RbMgAuTe2 in Cmme by DFT-r2SCAN => volume per atom 35 Å^3/atom
SiCl3 in R-3, #148, -2.4% (0001) biaxial strain by rev-vdW-DF2 (remark: doubtful) => harmonic mean of the directional hole effective masses 2.291 m0
NbGeO4 in Cmmm, #65 by BEEF-vdW => volume per atom 11 Å^3/atom
Cd2Hg4S3Se3 in Cm, -2.4% biaxial strain in the (100) plane by WC => volume per atom 27 Å^3/atom